Computed values

Compound	Space group	Case	Functional	Remark	Result
anatase TiO₂ (112) (bulk I41/amd, free-standing slab, 2 cation layers)	-	pristine surface	r²SCAN+rVV10	not checked against measurements; the film left that phase as it relaxed, and what it became depends on the search; these methods wrongly put other TiO2 phases below rutile	energy relative to the bulk rutile (P42/mnm) phase 813.1 meV per cation
cubic cobalt disilicide (CoSi₂)	Fm3̄m	free-standing 0.61 nm thick (111) film, 6 atomic planes, both surfaces ending in Si 0.77 Å above the adjacent Co plane as cut, ordered H overlayer adsorbed on the upper surface at a coverage of 8.2 atoms nm⁻²	r2SCAN	this method missed its lab check on elements' work functions	work function (mean of the top and bottom faces) 4.77 eV
oxygen vacancy in low-density amorphous InGaZnO₄ (4.75 g/cm³)	-	E_F at the CBM, referenced to ½O₂	DD-PBE0	a learned potential made the glass; not checked against measurements	standard deviation over samples of the lowest formation energy plus long-range migration barrier (charge +2) 0.20 eV
loss of neutral Mg(OAc) on electron ionization of gaseous Mg(OAc)₂ to leave a rearranged OAc⁺ cation and 2 free electrons	-	-	ωB97M-V//ωB97X-D3(BJ)	not checked against measurements	thermochemical threshold energy at 0 K 13.29 eV
gas-phase reaction Al(NEtMe)3 → AlH(NEtMe)2 + MeN=CHMe	-	-	PBE0-D3(BJ)	not checked against measurements	reaction enthalpy at 298 K 149.5 kJ/mol; reaction entropy at 298 K and 1 bar 178 J/(mol K)
the gas-phase ion-pair formation e⁻ + AlMe2Ph → AlMe2⁺ + Ph⁻ + e⁻	-	-	ωB97M-V//ωB97X-D3(BJ)	not checked against measurements	thermochemical threshold energy at 0 K 9.00 eV
gaseous Se(NMe2)	-	-	ωB97M-V//PBE0-D3(BJ)	-	ground-state spin multiplicity 2
abstraction saddle point of the gas-phase reaction In(CH₃)₃ + OH → In(CH₂)(CH₃)₂ + H₂O	-	on the doublet potential energy surface	ωB97X-D3(BJ)	-	magnitude of the imaginary frequency 1440 cm-1; In-O distance (additional bond between the two reactants) 2.21 Å; In-O Mayer bond order (additional bond between the two reactants) 0.49; total Hirshfeld charge on the first reactant's atoms 0.20 e; net spin population on the first reactant's atoms 0.95
Ta in place of one Ni atom 3.8 Å below the Si-terminated NiSi2(111) surface	-	-	rev-vdW-DF2	this method missed its lab check on pure metals; a whole plane shifted sideways, so it may depend on the slab's size	substitution energy (Ta taken from solid Ta, Ni returned to ferromagnetic solid Ni) 2.65 eV
isolated neutral Sc–Cr atom pair	-	lowest state found, referenced to the free atoms	scalar-relativistic LDA	not checked against measurements	interaction energy (0.2 Å apart) 9526.1 eV; interaction energy (0.25 Å apart) 5939.6 eV; interaction energy (0.3 Å apart) 3846.8 eV; interaction energy (0.35 Å apart) 2572.7 eV; interaction energy (0.4 Å apart) 1786.5 eV; interaction energy (0.45 Å apart) 1288.4 eV
gas-phase reaction Hf(NMe2)2(OH)2 → Hf(NMe2)(OH)2 + NMe2	-	-	ωB97M-V//PBE0-D3(BJ)	not checked against measurements	bond dissociation enthalpy at 298 K 376.2 kJ/mol; Gibbs energy of reaction at 298 K and 1 bar 325 kJ/mol; Gibbs energy of reaction at 500 K and 1 bar 290 kJ/mol; Gibbs energy of reaction at 700 K and 1 bar 256 kJ/mol
reaction Ir(acac)(CO)* → Ir(acac)* + CO* on Ir(211)	-	acac: acetylacetonate	harmonic transition-state theory on r²SCAN+rVV10//rev-vdW-DF2	the same calculation in rev-vdW-DF2 missed its lab check on barriers	log10 of the forward rate constant in s⁻¹ (200 °C) 11.4; log10 of the forward rate constant in s⁻¹ (300 °C) 11.7; log10 of the forward rate constant in s⁻¹ (400 °C) 11.9; log10 of the backward rate constant in s⁻¹ (300 °C, per site at unit coverages) 7.8
clean TiSi₂(001) with the C54 structure	-	(1,3-cyclohexadiene)(p-cymene)ruthenium adsorbed, 1.57 nm² supercell	transition-state theory on r²SCAN+rVV10	not checked against measurements; the adsorbed molecule has a nearly broken bond; the slab has a lower form	Arrhenius activation energy of molecular desorption (250 °C) 3.03 eV; log10 of the prefactor of molecular desorption in s⁻¹ (250 °C) 19.7; log10 of the rate constant of molecular desorption in s⁻¹ (150 °C) -16.4; log10 of the rate constant of molecular desorption in s⁻¹ (250 °C) -9.5; log10 of the rate constant of molecular desorption in s⁻¹ (350 °C) -4.8; log10 of the rate constant of molecular desorption in s⁻¹ (450 °C) -1.5
delta-titanium nitride	-	-	PBEsol + Boltzmann transport with electron-phonon scattering	the same calculation in r2SCAN missed its lab check	phonon-limited resistivity at 295 K 13.7 μΩ cm; electron mean free path at 295 K, as ρλ over the phonon-limited resistivity 4.34 nm
dehydrated amorphous SiO₂ surface exposing strained silicon atoms and bearing 1.4 free OH groups per square nanometer	-	Hf atom (bonded to 3 N and 5 C, and to O of the surface) of intact adsorbed HfCp(NMe2)3, coverage 0.69 × 10¹⁴ cm⁻²	r²SCAN+rVV10	one small patch, and a learned potential made the glass; the surface is metastable, as it has a lower form; partly dissociated, with a bond stretched by over 18%	shortest bond length Hf-N 2.02 Å; longest bond length Hf-N 2.49 Å; shortest bond length Hf-C 2.48 Å; longest bond length Hf-C 2.59 Å; bond length Hf-O (to the surface) 2.04 Å; height above the adsorbate-free surface's top heavy atom 1.3 Å
SiHCl₃_ad → SiHCl₂_ad + Cl_ad on IrSi (011) (Si-terminated, axes b < a < c)	-	-	RPBE//rev-vdW-DF2	not checked against measurements	reaction energy (each species adsorbed separately) -1.50 eV
hexagonal ruthenium (Ru)	P6₃/mmc	free-standing 0.27 nm thick (11-20) film, 2-atomic-layer-thick film	r2SCAN	not checked against measurements; magnetic here, unlike the bulk, perhaps spuriously	excess energy over the bulk crystal (0 K) 1.886 eV/atom; excess energy per nominal surface area (0 K) 3.02 J/m²
4H-silicon carbide	P6₃mc	barium on the carbon site (BaC), 2b site, CN = 4 (Si), d_avg = 1.88 Å	HSE06	a charge may not be stable; the host's gap may be too narrow	transition level above valence band (+4/+3) 0.62 eV; transition level below conduction band (+4/+3) 2.52 eV; transition level above valence band (+2/+1) 1.85 eV; transition level below conduction band (+2/+1) 1.29 eV; transition level above valence band (+1/0) 2.01 eV; transition level below conduction band (+1/0) 1.13 eV
gas-phase dissociation AsMe2(NCO) → AsMe(NCO) + CH3	-	-	r²SCAN-D4//ωB97X-D3(BJ)	not checked against measurements	bond dissociation energy at 0 K 2.47 eV
AlI₃ on Al-terminated Al₃Ti(110)	-	-	detailed balance with unit sticking on r²SCAN+rVV10//rev-vdW-DF2	the same calculation in rev-vdW-DF2 missed its lab check on binding energies; some starts fell apart, so it may be short-lived	log10 of the desorption rate constant in s⁻¹ (200 °C) -8.6; log10 of the desorption rate constant in s⁻¹ (300 °C) -4.2; log10 of the desorption rate constant in s⁻¹ (400 °C) -1.1
pristine Mo(110)	-	tricarbonyl(trimethylenemethane)ruthenium adsorbed on a full inhibitor layer of acetic acid (bound by AcOH → C2H3O* + O* + ½ H2; 3.9 per nm²), less one molecule per cell,, 1.54 nm² supercell	rev-vdW-DF2//r²SCAN+rVV10	not checked against measurements; it binds more strongly between the inhibitors	molecular adsorption energy (negative if bound) -0.40 eV
SiO₂ on (110) silicon	-	Si atom (bonded to 4 O at 1.57 to 1.74 Å; 2.4 Å from the defect's centre; 2.1 Å into the amorphous SiO2 from the interface) at interstitial H (charge +1; 3.0 Å into the amorphous SiO2 from the interface) in a stack	PBEsol ΔSCF on HSE06 geometries	atoms' shifts narrowly missed their lab check; one small model of the interface; the frozen core made Si's shifts 12% too large in test molecules	core-level Si 2p binding-energy shift (relative to the same atom without the defect) 1.37 eV; initial-state part of the Si 2p shift (relative to the same atom without the defect) 1.43 eV; final-state (screening) part of the Si 2p shift (relative to the same atom without the defect) -0.06 eV
zinc-blende indium phosphide	F4̄3m	ruthenium on the indium site (RuIn)	DD-RSH-CAM	-	highest stable charge 1 e
SiO2 on the polar faces of Al0.25Ga0.75N	-	N atom (bonded to 1 Si at 1.80 Å, 1 Al at 1.90 Å and 2 Ga at 1.95 to 1.98 Å; 0.7 Å into the Al0.25Ga0.75N from the interface at the N face (000-1) of Al0.25Ga0.75N) in a stack	HSE06	one small model of the interface	intrinsic-atomic-orbital (IAO) charge of N (ground state) -0.97 e